Computed values

compound & symmetry & system & method & remark & result \\
\hline
Sr$_{2}$Pt$_{4}$PdGa$_{3}$ & P$\bar{4}$m2 & neutral $\mathrm{V_{Pt}}$ center (site 1 of 3), supercell of 30 atoms & r²SCAN+SOC & - & density of states within about 0.4 eV of the Fermi energy 0.428 states/eV per atom \\
(101)-oriented Ir$_{3}$Ga$_{2}$Al surface & P4/mmm & 8.6 Å thick film & HSEsol & - & workfunction 4.17 eV \\
Y$_{5}$Sn$_{3}$ & P6$_{3}$/mcm & $\mathrm{As_{Sn}}$ center, site fraction 1/12 & r²SCAN+SOC & doubtful: it includes the strain energy of another functional's geometry & substitution energy E$_{sub}$ -0.88 eV \\
reidite (zirconium silicate) & - & $\mathrm{C_{O}}$ center, site fraction 1/16 & DFT-HSE06 & - & substitution energy E$_{sub}$ 8.69 eV \\
(100)-oriented GaB$_{2}$P$_{3}$ surface & Imm2 & 6.7 Å thick film & DFT-HSE06 & - & mean nearest-neighbour distance 2.001 Å; geometric slab thickness excluding atomic radii 5.590 Å; smallest interatomic separation 1.920 Å \\
(001)-oriented BaPd$_{4}$B surface & Pnma & 17.9 Å thick film & DFT-r2SCAN & - & density of states within about 0.2 eV of the Fermi energy 0.270 states/eV per atom \\
La4AlSn3 & Pmm2 & Ge substituting for Al, 1 in 4 & DFT (LDA) & doubtful: it includes the strain energy of another functional's geometry & substitution energy E$_{sub}$ -0.87 eV \\
Al$_{6}$PAs$_{5}$ & C2 & neutral $\mathrm{V_{Al}}$ center (site 1 of 3), 48-atom simulation cell, with respect to the elemental phases & DFT-r2SCAN & - & defect formation enthalpy ΔH$_{f}$ 4.80 eV \\